First-principles data

Task: estimate the DFT-PBEsol result for tetragonal intermetallic TiTaW2Mo4 (P4/mmm, No. 123).
Answer: elastic constant C33 448.0 GPa, elastic constant C44 92.48 GPa, Poisson's ratio (Hill average) 0.316, longitudinal speed of sound in a polycrystal 5.587 km/s, transverse speed of sound in a polycrystal 2.896 km/s and elastic Debye temperature 386.2 K

Task: estimate the DFT-PBEsol result for V4GaSiN2 (P-6m2).
Answer: elastic constant C33 340.6 GPa, elastic constant C44 152.4 GPa, Poisson's ratio (Hill average) 0.273, longitudinal speed of sound in a polycrystal 7.522 km/s, transverse speed of sound in a polycrystal 4.206 km/s and elastic Debye temperature 624.5 K

Q: What does GAM give for tetragonal intermetallic Ta2Nb (P4/nmm, No. 129)?
A: The elastic constant C33 is 260.5 GPa, the elastic constant C44 is 92.65 GPa, the Poisson's ratio (Hill average) is 0.326, the longitudinal speed of sound in a polycrystal is 4.585 km/s, the transverse speed of sound in a polycrystal is 2.332 km/s and the elastic Debye temperature is 295.3 K.

Q: What does DFT-PBEsol give for AgCu2AsSe4 (I-42m)?
A: The elastic constant C33 is 77.86 GPa, the elastic constant C44 is 26.80 GPa, the Poisson's ratio (Hill average) is 0.365, the longitudinal speed of sound in a polycrystal is 4.008 km/s, the transverse speed of sound in a polycrystal is 1.848 km/s and the elastic Debye temperature is 220.5 K.

Task: estimate the DFT-PBEsol result for CrCo2 (P63/mmc).
Answer: elastic constant C33 564.9 GPa, elastic constant C44 120.7 GPa, Poisson's ratio (Hill average) 0.279, longitudinal speed of sound in a polycrystal 7.194 km/s, transverse speed of sound in a polycrystal 3.981 km/s and elastic Debye temperature 606.6 K

Task: estimate the HSE12s result for tetragonal Mo2LaGe2C (P4/mmm, No. 123).
Answer: elastic constant C33 287.8 GPa, elastic constant C44 94.66 GPa, Poisson's ratio (Hill average) 0.239, longitudinal speed of sound in a polycrystal 6.330 km/s, transverse speed of sound in a polycrystal 3.709 km/s and elastic Debye temperature 478.9 K

Q: What does DFT-PBEsol give for BeCd5Se2Te4 (P3m1)?
A: The elastic constant C33 is 87.36 GPa, the elastic constant C44 is 13.21 GPa, the Poisson's ratio (Hill average) is 0.348, the longitudinal speed of sound in a polycrystal is 3.416 km/s, the transverse speed of sound in a polycrystal is 1.647 km/s and the elastic Debye temperature is 177.3 K.

Task: estimate the DFT-PBEsol result for trigonal ordered NbW0.5Mo0.5C2 (P3m1, No. 156).
Answer: elastic constant C33 822.4 GPa, elastic constant C44 144.3 GPa, Poisson's ratio (Hill average) 0.273, longitudinal speed of sound in a polycrystal 7.588 km/s, transverse speed of sound in a polycrystal 4.239 km/s and elastic Debye temperature 636.7 K

Task: estimate the DFT-HSE06 result for Ti4NiGaC2 (P-6m2).
Answer: elastic constant C33 278.9 GPa, elastic constant C44 86.34 GPa, Poisson's ratio (Hill average) 0.258, longitudinal speed of sound in a polycrystal 7.341 km/s, transverse speed of sound in a polycrystal 4.193 km/s and elastic Debye temperature 593.8 K

Task: estimate the DFT-PBEsol result for hexagonal Sr3ZnMg3Si2 (strontium zinc magnesium silicide) (P-62m, No. 189).
Answer: elastic constant C33 63.76 GPa, elastic constant C44 37.35 GPa, Poisson's ratio (Hill average) 0.248, longitudinal speed of sound in a polycrystal 4.757 km/s, transverse speed of sound in a polycrystal 2.754 km/s and elastic Debye temperature 310.1 K

Task: estimate the LC-ωPBE result for trigonal CdBeZn2S4 (cadmium beryllium zinc sulfide) (P3m1, No. 156).
Answer: elastic constant C33 184.4 GPa, elastic constant C44 28.75 GPa, Poisson's ratio (Hill average) 0.320, longitudinal speed of sound in a polycrystal 5.601 km/s, transverse speed of sound in a polycrystal 2.881 km/s and elastic Debye temperature 359.4 K

Q: What does DFT-PBEsol give for TiNbMo3 (R3m)?
A: The elastic constant C33 is 293.9 GPa, the elastic constant C44 is 111.4 GPa, the Drude plasma energy (mean over directions) is 5.756 eV, the Drude plasma energy (in the basal plane) is 5.779 eV, the Drude plasma energy (along c) is 5.710 eV and the resistivity times mean free path, ρλ (mean over directions) is 8.312 10⁻¹⁶ Ω m².